Cr-doped, O-deficient tetragonal Hf₀.₅Zr₀.₅O₂ (P42/nmc) with Cr on 12.5% of cation sites and compensating vacancies on 3.12% of O sites, unstressed, disorder represented by a single Hf₁₄Zr₁₄Cr₄O₆₂ quasirandom cell; LDA (remark: not checked against measurements; the tetragonal cell is distorted, and is tetragonal only on average); min(apc, bpc, cpc) 4.984 Å; intermediate axis length of the pseudocubic unit cell 5.018 Å; maximum pseudocubic lattice parameter 5.066 Å
the gas-phase reaction Zr(OiPr)4 → ZrH(OiPr)3 + Me2CO; transition-state theory on PBE0-D3(BJ)//ωB97M-V (remark: not checked against measurements; the saddle lies below the separated products); base-10 logarithm of the high-pressure limiting rate constant (in s⁻¹) at 200 °C -8.7; base-10 logarithm of the high-pressure limiting rate constant (in s⁻¹) at 300 °C -5.0; base-10 logarithm of the high-pressure limiting rate constant (in s⁻¹) at 400 °C -2.3